{"compound": "Ca₄Rh₂Zn₃", "space_group": "C2/m", "system": "(100) surface, 14.5 Å film", "method": "PBEsol", "vacuum work function [eV]": 2.5}
{"compound": "CoGe₂In₃Sc₃", "space_group": "P-62m", "system": "(10-10) surface, 6.1 Å film", "method": "PBEsol", "vacuum work function [eV]": 3.9}
{"compound": "Cu2ZnAl2", "space_group": "Pmmn", "system": "(100) surface, 4.1 Å film", "method": "r²SCAN+rVV10", "vacuum work function [eV]": 4.5}
{"compound": "C₂SSbZr₄", "space_group": "P-6m2", "system": "(11-20) surface, 8.5 Å film", "method": "r²SCAN+SOC", "vacuum work function [eV]": 3.6}